Simulation summary

HSE06 ΔSCF on r2SCAN+rVV10 geometries gives an F atom (bonded to Al of the surface; F-surface Al 1.64 Å) of reacted MoF6 (split into F4Mo (on Al and O) and 2 × F (on Al)) on Al₂O₃(0001) (α phase, clean surface) (surface coverage 0.73 nm⁻²) (remark: its lab check passed, but had no case like this; other products may be lower) a binding energy Eb of the fluorine 1s level with respect to the vacuum level of the surface without adsorbates (calibrated to one measured line) of 689.34 eV.
DFT-r2SCAN gives Ge (Fd-3m) doped with 1.56 at.% substitutional Si (6.8×10²⁰ cm⁻³) (neutral dopants in a periodic supercell, undoped r2SCAN lattice parameters, without SOC, CBM taken at L) (remark: not checked against measurements) a M_rms·V_cell for dopant scattering of electrons (q = 0.96 Å⁻¹, states 0.02 eV from Ec) of 17 eV Å³.